Crystal & Case & Functional & Remark & Result \\
\hline
H interstitial in amorphous In-Ga-O (In:Ga = 1:1) & structure 4, 180 atoms per cell & HISS + transition-state theory with r²SCAN prefactors & a learned potential made the glass; the activation energy is too high, to judge by measurements & log10 of the defect diffusion coefficient in cm²/s at 100 °C, with the Fermi level at the CBM and trapping at charge -1 -19.6; log10 of the defect diffusion coefficient in cm²/s at 200 °C, with the Fermi level at the CBM and trapping at charge -1 -15.8; log10 of the defect diffusion coefficient in cm²/s at 300 °C, with the Fermi level at the CBM and trapping at charge -1 -13.3; log10 of the defect diffusion coefficient in cm²/s at 400 °C, with the Fermi level at the CBM and trapping at charge -1 -11.5 \\
low-density amorphous InGaZnO₄ (mass density 5.53 g/cm³) containing an H_i defect & structure 6, 168 atoms per cell & r²SCAN + transition-state theory & a learned potential made the glass; the activation energy is too high, to judge by measurements & log₁₀(D / cm² s⁻¹) in charge state +1 at 100 °C -19.3; log₁₀(D / cm² s⁻¹) in charge state +1 at 200 °C -15.8; log₁₀(D / cm² s⁻¹) in charge state +1 at 300 °C -13.5; log₁₀(D / cm² s⁻¹) in charge state +1 at 400 °C -11.9 \\
interstitial H in amorphous In-Zn oxide (In:Zn = 1:1) & 162-atom sample no. 3 & HSE06 (relaxed in HSE06) + transition-state theory with r²SCAN prefactors & a learned potential made the glass; the activation energy is too high, to judge by measurements & log₁₀(D / cm² s⁻¹) in charge state +1 at 100 °C -15.6; log₁₀(D / cm² s⁻¹) in charge state +1 at 200 °C -12.6 \\
interstitial hydrogen in amorphous indium gallium zinc oxide (In:Ga:Zn = 2:1:3) & structure 7, 162 atoms per cell & HSE06 + transition-state theory with r²SCAN prefactors & a learned potential made the glass; the activation energy is too high, to judge by measurements & log₁₀(D / cm² s⁻¹) in charge state +1 at 100 °C -17.2; log₁₀(D / cm² s⁻¹) in charge state +1 at 200 °C -14.0; log₁₀(D / cm² s⁻¹) in charge state +1 at 300 °C -11.9 \\